Simulation summary

KAg2RhF6 [R-3] by DFT-r2SCAN => E_f -1.83 eV per atom
ZrTiCSe [R3m] by rMS-RPBEl => E_f -1.13 eV per atom
KZrNO5 [C2/c] by r²SCAN+D3(BJ)-ATM (remark: doubtful: it includes the strain energy of another functional's geometry) => E_f -1.59 eV per atom
FrRb2I2Br [Cm] by r²SCAN+SOC (remark: doubtful: it includes the strain energy of another functional's geometry) => E_f -1.90 eV per atom
NbRhSi [F-43m] by DFT-PBEsol => E_f -0.67 eV per atom
CuCd [Pnma] by DFT-PBEsol => E_f 0.06 eV per atom
LaAlSb2S6 [R3m] by DFT (LDA) => E_f -0.89 eV per atom
ScYO2 [R-3m] by TM => E_f -2.88 eV per atom
HgSbOSe [C2] by DFT-r2SCAN => E_f -0.62 eV per atom
Au3Sn6BiSb2 [C2/m] by vdW-DF3-opt2 (remark: doubtful: it includes the strain energy of another functional's geometry) => E_f -0.08 eV per atom
AgBGeO4 [I-4] by MS-PBEl => E_f -1.49 eV per atom
TaW3 [P4/mmm] by PET-MAD-S 1.6 (machine-learned potential) => E_f -0.07 eV per atom
TaFeCoSi [F-43m] by DFT-HSE06 => E_f -0.31 eV per atom
CoCuGa2 [I-4m2] by DFT-PBEsol => E_f -0.18 eV per atom
Cd2OS [I-42d] by MACE-MPA-0+D3(BJ) (machine-learned potential) => E_f -0.90 eV per atom
LaLuPS [R3m] by rMS-RPBEl => E_f -1.83 eV per atom
ZrSn3SSe7 [P3m1] by rVV10 => E_f -0.57 eV per atom
Pt5Cd [Cmmm] by DFT-PBEsol => E_f -0.13 eV per atom
NaAg2BiBr3Cl3 [P1] by rVV10 (remark: doubtful: it includes the strain energy of another functional's geometry) => E_f -1.03 eV per atom
ordered HgSe0.5S0.25Te0.25 [Amm2] by DFT-r2SCAN => E_f -0.21 eV per atom
HfSc3Ni2 [Fmm2] by SevenNet-0 (machine-learned potential) => E_f -0.35 eV per atom
Y2Sc2AlN5 [R3m] by DFT-r2SCAN => E_f -1.81 eV per atom
Li2ReBr6 [R-3] by BEEF-vdW (remark: not the ground state) => E_f -1.04 eV per atom
HfTi2S6 [C2/m] by MACE-MPA-0+D3(BJ) (machine-learned potential) => E_f -1.49 eV per atom
HfZr3O [Pm-3m] by DFT-PBEsol => E_f -1.19 eV per atom
Bi2GaO4F [C2/m] by DFT-PBEsol => E_f -1.59 eV per atom
ordered Ba0.5Sr0.5Se0.5Te0.5 [R3m] by SCAN+rVV10 => E_f -2.15 eV per atom
KGeP [P3m1] by MS2 => E_f -0.32 eV per atom
Hf2ZrTi6CN2 [Cm] by DFT-HSE06 => E_f -0.90 eV per atom
TaRuAs [F-43m] by DFT-PBEsol => E_f -0.42 eV per atom
SnTe3 [P4/mmm] by SCAN => E_f -0.07 eV per atom
Y3CoZn2 [P4/mmm] by DFT-PBEsol => E_f -0.27 eV per atom